| compound | space group | method | result | experimental value |
|---|---|---|---|---|
| Hf3CoAl3Ge2 | P-62m | r2SCAN | distance between the nearest cobalt and aluminum atoms 2.48 Å; distance between the nearest hafnium and cobalt atoms 2.60 Å; distance between the nearest aluminum and germanium atoms 2.61 Å | - |
| Dy₃CoAlS₇ | P6₃ | r2SCAN | distance between the nearest aluminum and sulfur atoms 2.23 Å; distance between the nearest cobalt and sulfur atoms 2.43 Å; distance between the nearest dysprosium and sulfur atoms 2.74 Å | - |
| BeV₂O₆ | C2/c | r2SCAN | formation energy -2.58 eV atom⁻¹ | - |
| 4Ha-niobium diselenide | - | r²SCAN+rVV10 | d ln M/d ln V 2.43; bulk modulus B 35.4 GPa | NbSe2 (P63/mmc): bulk modulus 41 GPa |
| TeSe2 | P21 | r²SCAN+rVV10 | stiffness matrix element C44 4.1 GPa; stiffness matrix element C55 3.7 GPa; stiffness matrix element C66 13.1 GPa; stiffness matrix element C15 0.4 GPa; stiffness matrix element C25 0.2 GPa; stiffness matrix element C35 0.0 GPa | - |
| Sc₃Mg₂Ag₄ | P3̄m1 | r2SCAN | formation energy -0.20 eV atom⁻¹ | - |
| LiCo(CO3)2 | R-3 | HSE06 | calculated minimum direct band gap 4.32 eV; calculated E_g (with SOC) 4.23 eV | - |
| BaSrNi4Ge2 | P-6m2 | r2SCAN | average volume per atom 19.8 Å³/atom | - |
| MgFeTiO₄ | P4₁ | r²SCAN+U | m_e* in the ab plane 3.5 m₀; electron effective mass along c 12 m₀ | - |
| Sr₂YGeS₅ | Cmc2₁ | r2SCAN | mean Bader effective charge Q_B of Sr 1.57 e; mean Bader effective charge Q_B of Y 2.02 e; mean Bader effective charge Q_B of Ge 1.07 e; mean Bader effective charge Q_B of S -1.25 e | - |
| Cs₃ReO₅ | Cmcm | HSE06 | calculated bandgap 4.12 eV | - |
| Sn₂BiAs | R3̄m | r²SCAN+rVV10 | ρλ product along the least favorable axis 10.3 ×10⁻¹⁶ Ω m² | - |
| MgV₅O₁₂ | P1 | r²SCAN+U | bulk modulus B 127 GPa | - |
| Ba₃Ga₂SnGe | Imm2 | r2SCAN | stiffness matrix element C44 19.6 GPa; stiffness matrix element C55 16.2 GPa; stiffness matrix element C66 32.7 GPa | - |
| AcCr(PO₄)₂ | P3̄ | r²SCAN+U | mean Bader effective charge Q_B of Cr 2.00 e; mean Bader effective charge Q_B of Ac 2.42 e; mean Bader effective charge Q_B of P 3.88 e; mean Bader effective charge Q_B of O -1.52 e | - |
| Na₂MgHfO₄ | P2/m | r2SCAN | distance between the nearest hafnium and oxygen atoms 2.07 Å; distance between the nearest magnesium and oxygen atoms 2.14 Å; distance between the nearest sodium and oxygen atoms 2.36 Å | - |
| Li2AgRhBr6 | R3 | r2SCAN | average volume per atom 23.9 Å³/atom | - |
| cubic lutetia | - | r2SCAN | mean Bader effective charge Q_B of Lu 2.18 e; mean Bader effective charge Q_B of O -1.45 e | - |
| Pt2FeAl | P4/mmm | r2SCAN | stiffness matrix element C11 396 GPa; stiffness matrix element C12 76.1 GPa; stiffness matrix element C13 162 GPa; stiffness matrix element C33 297 GPa; stiffness matrix element C44 96.0 GPa; stiffness matrix element C66 64.9 GPa | - |
| Na₃WF₈ | C2/c | r²SCAN+U | modulus of the W atomic spin moment with SO coupling 0.50 μ_B; total spin moment M_spin with spin–orbit coupling (SOC) 0.99 μB per formula unit | - |
| LaMgNi2 | Pnma | r2SCAN | mean Bader effective charge Q_B of La 1.36 e; mean Bader effective charge Q_B of Mg 1.39 e; mean Bader effective charge Q_B of Ni -1.38 e | - |
| Sr2MoO5 | C2/m | r2SCAN | average atomic basin volume of strontium from Bader analysis 18.7 Å3; average atomic basin volume of molybdenum from Bader analysis 11.0 Å3; average atomic basin volume of oxygen from Bader analysis 17.8 Å3 | - |
| AcCo₄O₈ | C2/m | HSE06 | calculated minimum direct band gap 2.54 eV; calculated E_g (with SOC) 2.28 eV | - |
| YIr₃B₂ | P6/mmm | r2SCAN | mean Bader effective charge Q_B of Y 1.81 e; mean Bader effective charge Q_B of Ir -0.63 e; mean Bader effective charge Q_B of B 0.04 e | - |